{"compound": "gaseous GeH2", "system": "name: germylene", "method": "B2GP-PLYP-D3(BJ)//ωB97X-D3(BJ)", "vertical ionization energy [eV]": 9.43}
{"compound": "HCOOH(ads) on Mo(110) precovered with cyclopentadienyl (Cp) groups at 2.3 per nm²", "system": "1.75 nm² cell", "method": "rev-vdW-DF2", "remark": "this method missed its lab check on clean surfaces; the clean surface's cell may differ in width", "E_ads − E_ads(clean surface), positive if weaker [eV]": 0.08}
{"compound": "(100) HfF4 surface", "system": "reaction Hf* + F* + Hhfac(g) → Hf(hfac)* + HF(g) at a top Hf atom (originally bonded to 6 F), 1.52 nm² cell", "method": "rev-vdW-DF2//r2SCAN+rVV10", "remark": "not checked against measurements", "reaction energy of the ligand uptake step [eV]": -0.48}
{"compound": "O-O dimer formed by self-trapped holes (peroxide, defect charge +2) in a-InGaZnO4 at a reduced mass density of 5.53 g/cm³", "system": "on atoms within a few Å of an O site at the top of the valence band, originally bonded to Ga at 1.84 Å, Zn at 1.87 Å, Zn at 1.91 Å", "method": "DD-PBE0", "remark": "a learned potential made the glass; not checked against measurements, and a related check on crystals missed; one site in one model", "charge-state transition level (0/2+) under the CBM [eV]": 2.20, "charge-state transition level (0/2+) referenced to the VBM [eV]": 1.52}
{"compound": "gas-phase reaction NbH3Cp2 → NbHCp2 + H2", "method": "a collision-limit estimate on r2SCAN-D4//PBE0-D3(BJ) with Lindemann falloff", "remark": "not checked against measurements; the products need a change of spin", "log10 of the upper limit to the rate constant in s⁻¹ at 300 °C in 100 Pa of N2": 6.5}
{"compound": "amorphous Ga2O3", "system": "Ga atom (neighbours O at 1.85, 1.86, 1.87 and 1.96 Å; nearest metal Ga at 3.03 Å; 2.27 Å from the defect) at an O vacancy (charge +1; the missing O was bonded to 3 Ga; nearest metals Ga at 1.7 Å, Ga at 2.3 Å, Ga at 3.1 Å, Ga at 3.3 Å and Ga at 3.6 Å)", "method": "r²SCAN", "remark": "a learned potential made the glass; this form is never the stable one in HSE06", "s-projected atomic spin population (PAW sphere) [electrons]": -0.001, "p-orbital spin population in the atom's PAW sphere [electrons]": 0.002, "d component of the site-projected spin magnetisation (PAW sphere) [electrons]": 0.006}
{"compound": "alpha-aluminium oxide", "space_group": "#167", "system": "molybdenum interstitial, in its lowest form at each charge", "method": "HSE", "remark": "not checked against measurements", "lowest principal value of the force dipole tensor at defect charge q = 0 (positive when it dilates the crystal) [eV]": 28.7, "P2 (q = 0), elastic dipole tensor eigenvalue with P1 ≤ P2 ≤ P3 (positive for expansion) [eV]": 28.7, "largest eigenvalue of the defect force-dipole tensor at charge 0 (positive when the defect expands the lattice) [eV]": 28.8}
{"compound": "hcp Ru(0001) / melt-quenched RuO2 (thickness ≈ 7 Å) / hcp Ru(0001) trilayer", "system": "the lowest in energy of 3 small samples, listed from the bottom up, close-packed rows parallel", "method": "r²SCAN", "remark": "a learned potential made the glass; the film has reacted with the leads", "mean Bader net charge q of the Ru atoms in the interfacial layer [e]": 1.25, "mean Bader net charge q of the O atoms in the interfacial layer [e]": -0.95}
{"compound": "dehydrated a-SiO2 surface carrying free OH groups (1.4 per nm²) alongside strained, exposed Si atoms", "system": "N atom (bonded to 2 C, and to Si of the surface) of intact adsorbed imidazole, coverage 0.69 per nm²", "method": "HSE06 ΔSCF on r2SCAN+rVV10 geometries", "remark": "its lab check passed, but had no case like this; one small patch, and a learned potential made the glass; the surface is metastable, as it has a lower form", "N 1s XPS binding energy referred to the vacuum level of the surface before adsorption and calibrated to a single measured peak [eV]": 407.10}
{"compound": "the aqueous conversion of [Zr(C3H2O4)2(H2O)4] (square antiprismatic, singlet, ligand bound by 4 carboxyl O) to [Zr(C3H2O4)(C3H3O4)(OH)(H2O)3] (pentagonal bipyramidal, singlet, ligand bound by 3 carboxyl O, protonated at carboxyl O)", "system": "balanced by liquid water; ligand, in any protonation state: malonate", "method": "LC-ωPBE-D3(BJ)/SMD//B3LYP-D4 with no outer waters", "remark": "not checked against measurements", "standard ΔG at 25 °C [kJ mol⁻¹]": 9.4}
{"compound": "gas-phase fragmentation reaction [MoO2Cl(NH2)]⁺ → [NH2]⁺ + MoO2Cl", "method": "ωB97M-V//ωB97X-D3(BJ)", "remark": "not checked against measurements", "fragmentation energy at 0 K [eV]": 4.60}
{"compound": "Ruddlesden-Popper Sr3Ti2O7", "system": "(001) film clamped to the lattice of SrRuO3, space group I4/mmm, the ideal Ruddlesden-Popper cell's axes a ≤ b, single domain at 0 K and fixed strain", "method": "LDA", "remark": "the same calculation in r2SCAN+rVV10 missed its lab check", "effective dielectric constant perpendicular to the film plane over a ±1 MV/cm field range": 26.2, "induced polarization along the film normal at E = 1 MV/cm [μC/cm²]": 2.23, "ESD (1 MV/cm, field normal to film) [J/cm³]": 1.12}